Simulation summary

Formula; Symmetry; System; Functional; Remark; Result; experimental value
TaAsO; P2₁/c; -; TPSS; -; density of electronic states g(E) within roughly 0.4 eV on either side of the Fermi level 0.411 states/eV per atom; -
IrAgCuAl₉; P4mm; +1.5% biaxial strain in the (001) plane; PBE; -; "density of electronic states g(E) within roughly 0.4 eV on either side of the Fermi level 0.349 states/eV per atom; average in-plane stress (tensile positive) 2.433 GPa"; -
AuCuSn₂; C2/m; -1% uniaxial strain along [001]; PBE; -; "density of electronic states g(E) within roughly 0.4 eV on either side of the Fermi level 0.370 states/eV per atom; uniaxial stress (tension positive) -1.227 GPa"; -
HfTi₄Se₁₀; P3̄m1; -; LDA; -; density of electronic states g(E) within roughly 0.4 eV on either side of the Fermi level 0.311 states/eV per atom; -
Ti₄CoAl₇; Imm2; -3% biaxial strain in the (001) plane; SCAN; -; density of electronic states g(E) within roughly 0.4 eV on either side of the Fermi level 0.531 states/eV per atom; -
TaW₃S₇Se; P3m1; +3% biaxial strain in the (0001) plane; LDA; -; density of electronic states g(E) within roughly 0.4 eV on either side of the Fermi level 0.184 states/eV per atom; -
MnPt₃; P4/mmm; -; PBE; not the ground state; "density of electronic states g(E) within roughly 0.4 eV on either side of the Fermi level 0.897 states/eV per atom; maximum local spin moment 3.776 μ_B"; MnPt3 (Cu3Au type, Pm-3m): ordered moment 3.64 μB (for Mn)
Zr₃VO₈; Pm3̄m; at 8 GPa; r2SCAN; -; "density of electronic states g(E) within roughly 0.4 eV on either side of the Fermi level 0.214 states/eV per atom; spin polarisation near the Fermi level 98.59 %; maximum local spin moment 0.966 μ_B"; -
RhIn₃; P4₂/mnm; -; PBE; -; density of electronic states g(E) within roughly 0.4 eV on either side of the Fermi level 0.289 states/eV per atom; -
Ti₂NbN₃; C2/m; -; PBE; -; density of electronic states g(E) within roughly 0.4 eV on either side of the Fermi level 0.437 states/eV per atom; -
ZnMnTe2; Pmmm; +2.25% biaxial strain in the (010) plane; revTPSS; -; "density of electronic states g(E) within roughly 0.4 eV on either side of the Fermi level 0.252 states/eV per atom; maximum local spin moment 4.091 μ_B"; -
Ir3Ag2Cu; P3m1; -; r2SCAN; -; density of electronic states g(E) within roughly 0.4 eV on either side of the Fermi level 0.840 states/eV per atom; -
WFe; Cmmm; -3.6% biaxial strain in the (001) plane; r2SCAN; -; "density of electronic states g(E) within roughly 0.4 eV on either side of the Fermi level 0.639 states/eV per atom; maximum local spin moment 2.377 μ_B"; -
TaTi₅C₄Si₂; P3̄m1; +2.25% shear strain between [1-100] and [11-20]; LDA; -; "density of electronic states g(E) within roughly 0.4 eV on either side of the Fermi level 0.307 states/eV per atom; strain energy 2.670 meV per atom; stress in shear 3.265 GPa"; -
Ta₂PAsO₁₀; Pm; at 10 GPa; PBE; doubtful; density of electronic states g(E) within roughly 0.4 eV on either side of the Fermi level 0.054 states/eV per atom; -
Ga6N5P; P3m1; -; r2SCAN; -; density of electronic states g(E) within roughly 0.4 eV on either side of the Fermi level 0.036 states/eV per atom; -
W3Mo5N8; P-3m1; at 3 GPa; r2SCAN; -; density of electronic states g(E) within roughly 0.4 eV on either side of the Fermi level 0.351 states/eV per atom; -
RePtS₂Te₂; Imm2; +2% biaxial strain in the (100) plane; PBEsol; -; "density of electronic states g(E) within roughly 0.4 eV on either side of the Fermi level 0.473 states/eV per atom; strain energy 4.367 meV per atom; average in-plane stress (tensile positive) 1.485 GPa"; -
CoNiSi₄; R3̄m; -; r²SCAN+rVV10; -; density of electronic states g(E) within roughly 0.4 eV on either side of the Fermi level 0.175 states/eV per atom; -
Nb2AsP; Cm; -1% uniaxial strain along [001]; PBEsol; -; "density of electronic states g(E) within roughly 0.4 eV on either side of the Fermi level 0.266 states/eV per atom; strain energy 1.143 meV per atom; uniaxial stress (tension positive) -2.237 GPa"; -
Ti2HfO5; Cm; +2.4% biaxial strain in the (001) plane; PBE; -; density of electronic states g(E) within roughly 0.4 eV on either side of the Fermi level 0.413 states/eV per atom; -
Ru₃WO₈; R3̄; +0.8% biaxial strain in the (0001) plane; PBE; -; density of electronic states g(E) within roughly 0.4 eV on either side of the Fermi level 0.638 states/eV per atom; -
C14 TiZn₂; -; -; PBE; doubtful; density of electronic states g(E) within roughly 0.4 eV on either side of the Fermi level 1.098 states/eV per atom; -
MnFeCoNi₉; Amm2; -; PBEsol; -; "density of electronic states g(E) within roughly 0.4 eV on either side of the Fermi level 1.094 states/eV per atom; spin polarisation near the Fermi level -48.97 %; maximum local spin moment 3.226 μ_B"; -